First-principles data

MoWTi₂S₈ [Pmm2] by r²SCAN+rVV10 => reflectance at 589 nm 32.38 %, index of refraction at 589 nm 3.497, index of refraction at 193 nm 1.604, extinction coefficient at 193 nm 2.155
In₅FeY [P4/mmm] by DFT (PBEsol) (remark: not the ground state) => reflectance at 589 nm 64.50 %, index of refraction at 589 nm 4.164, extinction coefficient at 589 nm 4.500, index of refraction at 193 nm 0.756, extinction coefficient at 193 nm 2.316
Ta2O5 [C2/m], at 12 GPa by DFT (PBEsol) (remark: doubtful: two programs disagree under PBEsol) => reflectance at 589 nm 19.37 %, extinction coefficient at 193 nm 1.222
rocksalt SnTe [Fm-3m], uniaxial strain ∥ [111]: +0.5% by TM => reflectance at 589 nm 70.87 %, index of refraction at 589 nm 3.063, extinction coefficient at 589 nm 5.055, index of refraction at 193 nm 1.303, extinction coefficient at 193 nm 2.253; vs observed: unstrained SnTe (Fm-3m): refractive index 6.5 (at 1000 nm, 298 K)
ZrAu5Ag2 [I4/mmm] by DFT (PBEsol) => reflectance at 589 nm 56.90 %, extinction coefficient at 193 nm 1.716
Sn₆Cu₃Ag₂Fe [P3m1] by DFT (PBEsol) => reflectance at 589 nm 73.76 %, index of refraction at 589 nm 2.321, extinction coefficient at 589 nm 4.936, index of refraction at 193 nm 0.801, extinction coefficient at 193 nm 1.991
CdGeP₂ [P-4m2], at the lattice parameters of CdSnP₂ by DFT (r2SCAN) => reflectance at 589 nm 27.76 %, index of refraction at 589 nm 3.058, extinction coefficient at 589 nm 0.682, index of refraction at 193 nm 1.494, extinction coefficient at 193 nm 2.384; vs observed: unstrained CdGeP2 (chalcopyrite, I-42d): refractive index 3.15 (at 10600 nm)
AgCu [Pmma] by DFT (LDA) => reflectance at 589 nm 75.28 %, index of refraction at 589 nm 0.985, extinction coefficient at 589 nm 3.464, index of refraction at 193 nm 0.971, extinction coefficient at 193 nm 1.433